{"formula": "SrLaPd2Ge4", "sg": "Amm2", "xc": "r2SCAN", "resistivity times mean free path along worst axis [×10⁻¹⁶ Ω m²]": 39.5}
{"formula": "V12PtAl3", "sg": "Pmmm", "xc": "r2SCAN", "resistivity times mean free path along worst axis [×10⁻¹⁶ Ω m²]": 22.1}
{"formula": "Ta4SiC2", "sg": "Cmcm", "xc": "r2SCAN", "resistivity times mean free path along worst axis [×10⁻¹⁶ Ω m²]": 25.4}
{"formula": "Ce4PaO10", "sg": "I4/mmm", "xc": "r2SCAN", "resistivity times mean free path along worst axis [×10⁻¹⁶ Ω m²]": 471, "spin polarisation of current [%]": 100}
{"formula": "Mn12NRh4", "sg": "P2/m", "xc": "r2SCAN", "resistivity times mean free path along worst axis [×10⁻¹⁶ Ω m²]": 23.4, "spin polarisation of current [%]": 9}
{"formula": "HfRu5Si2Zr2", "sg": "P4/mbm", "xc": "r2SCAN", "resistivity times mean free path along worst axis [×10⁻¹⁶ Ω m²]": 109}
{"formula": "CN5Zr6", "sg": "C2/m", "xc": "r2SCAN", "resistivity times mean free path along worst axis [×10⁻¹⁶ Ω m²]": 12.6}
{"formula": "Ag2GaGeS4", "sg": "I-4", "xc": "r2SCAN", "resistivity times mean free path along worst axis [×10⁻¹⁶ Ω m²]": 138, "spin polarisation of current [%]": -50}
{"formula": "Al2GeMo3Si3", "sg": "C2", "xc": "r2SCAN", "resistivity times mean free path along worst axis [×10⁻¹⁶ Ω m²]": 30.8}
{"formula": "O6PdRuSr", "sg": "P312", "xc": "r2SCAN", "resistivity times mean free path along worst axis [×10⁻¹⁶ Ω m²]": 156, "spin polarisation of current [%]": 100}
{"formula": "Ba2CaAu4Ga3", "sg": "P-4m2", "xc": "r2SCAN", "resistivity times mean free path along worst axis [×10⁻¹⁶ Ω m²]": 39.7}
{"formula": "In3Y2", "sg": "Cmce", "xc": "r2SCAN", "resistivity times mean free path along worst axis [×10⁻¹⁶ Ω m²]": 30.7}
{"formula": "Ca2CuGe4Pd3", "sg": "P-4m2", "xc": "r2SCAN", "resistivity times mean free path along worst axis [×10⁻¹⁶ Ω m²]": 28.5}
{"formula": "Mn3Sb2Ti2", "sg": "R3m", "xc": "r2SCAN", "resistivity times mean free path along worst axis [×10⁻¹⁶ Ω m²]": 44.0, "spin polarisation of current [%]": -2}
{"formula": "Cu2CdMnS4", "sg": "I-42m", "xc": "r2SCAN", "resistivity times mean free path along worst axis [×10⁻¹⁶ Ω m²]": 42.1, "spin polarisation of current [%]": 100}
{"formula": "Sc2ZrZn9", "sg": "R-3m", "xc": "r2SCAN", "resistivity times mean free path along worst axis [×10⁻¹⁶ Ω m²]": 18.1}
{"formula": "FeSi2", "sg": "C2/m", "xc": "r2SCAN", "resistivity times mean free path along worst axis [×10⁻¹⁶ Ω m²]": 61.5, "spin polarisation of current [%]": -8}
{"formula": "MnAl3", "sg": "I4/mmm", "xc": "r2SCAN", "resistivity times mean free path along worst axis [×10⁻¹⁶ Ω m²]": 21.0}
{"formula": "Nb6Cr5Fe", "sg": "Immm", "xc": "r2SCAN", "resistivity times mean free path along worst axis [×10⁻¹⁶ Ω m²]": 10.8, "spin polarisation of current [%]": -1}
{"formula": "IrMgP", "sg": "Pnma", "xc": "r2SCAN", "resistivity times mean free path along worst axis [×10⁻¹⁶ Ω m²]": 30.0}
{"formula": "Mn4Zn2CN", "sg": "P-3m1", "xc": "r2SCAN", "resistivity times mean free path along worst axis [×10⁻¹⁶ Ω m²]": 43.6}
{"formula": "TiV6W", "sg": "Amm2", "xc": "r2SCAN", "resistivity times mean free path along worst axis [×10⁻¹⁶ Ω m²]": 15.0}
{"formula": "YMnSi2", "sg": "Pnma", "xc": "r2SCAN", "resistivity times mean free path along worst axis [×10⁻¹⁶ Ω m²]": 32.4}
{"formula": "Cu2Ga2Hf2NiPd", "sg": "P-4m2", "xc": "r2SCAN", "resistivity times mean free path along worst axis [×10⁻¹⁶ Ω m²]": 19.5}
{"formula": "AgGa2MgSc4", "sg": "R-3m", "xc": "r2SCAN", "resistivity times mean free path along worst axis [×10⁻¹⁶ Ω m²]": 21.2}
{"formula": "As2LaNi2Sc", "sg": "P-3m1", "xc": "r2SCAN", "resistivity times mean free path along worst axis [×10⁻¹⁶ Ω m²]": 35.0}
{"formula": "Nb2CuGa3", "sg": "P63/mmc", "xc": "r2SCAN", "resistivity times mean free path along worst axis [×10⁻¹⁶ Ω m²]": 46.3}
{"formula": "InSTi2", "sg": "R3m", "xc": "r2SCAN", "resistivity times mean free path along worst axis [×10⁻¹⁶ Ω m²]": 35.5}
{"formula": "MnNi5Se", "sg": "P4/mmm", "xc": "r2SCAN", "resistivity times mean free path along worst axis [×10⁻¹⁶ Ω m²]": 62.3}
{"formula": "IrZnZr6", "sg": "R-3", "xc": "r2SCAN", "resistivity times mean free path along worst axis [×10⁻¹⁶ Ω m²]": 14.9}
{"formula": "Ni3Se2Sn2", "sg": "R-3m", "xc": "r2SCAN", "resistivity times mean free path along worst axis [×10⁻¹⁶ Ω m²]": 30.0}
{"formula": "LaMnSi", "sg": "P4/nmm", "xc": "r2SCAN", "resistivity times mean free path along worst axis [×10⁻¹⁶ Ω m²]": 90.0}